| crystal | space group | method | result |
|---|---|---|---|
| Hf3PbO8 | Immm | DFT (r2SCAN) | average distance between Hf and its 6 nearest neighbours 2.093 Å |
| Na₂Hf₃ZrN₆ | No. 8 | DFT (r2SCAN) | average distance between Hf and its 6 nearest neighbours 2.230 Å; average distance between Zr and its 6 nearest neighbours 2.245 Å |
| Hf₂SnS₆ | No. 12 | r2SCAN+rVV10 | average distance between Hf and its 6 nearest neighbours 2.549 Å |
| HfTiSnPtSe₈ | No. 10 | r2SCAN+D3(BJ) | average distance between Hf and its 6 nearest neighbours 2.671 Å; average distance between Ti and its 6 nearest neighbours 2.578 Å |
| hafnium disulphide | No. 12 | DFT (r2SCAN) | average distance between Hf and its 6 nearest neighbours 2.540 Å |
| Hf3S2Se3Te | Cm | r2SCAN+D3(BJ) | average distance between Hf and its 6 nearest neighbours 2.680 Å |
| HfZr₃Ta₂N₆ | No. 5 | DFT (r2SCAN) | average distance between Hf and its 6 nearest neighbours 2.220 Å; average distance between Zr and its 6 nearest neighbours 2.276 Å |
| HfSnZrSe5Te | Cm | r2SCAN+D3(BJ) | average distance between Hf and its 6 nearest neighbours 2.740 Å; average distance between Sn and its 6 nearest neighbours 2.757 Å |
| Hf₂ZrS₄Se₂ | No. 8 | HSE06+D3 | average distance between Hf and its 6 nearest neighbours 2.575 Å; average distance between Zr and its 6 nearest neighbours 2.597 Å |
| HfTi₂O₆ | No. 5 | DFT (r2SCAN) | average distance between Hf and its 6 nearest neighbours 2.073 Å; average distance between Ti and its 6 nearest neighbours 1.968 Å |
| CaPbHfZrO₆ | No. 8 | hybrid DFT (HSE06) | average distance between Hf and its 6 nearest neighbours 2.086 Å; average distance between Zr and its 6 nearest neighbours 2.095 Å |
| HfTiS4 | Imma | DFT (r2SCAN) | average distance between Hf and its 6 nearest neighbours 2.528 Å |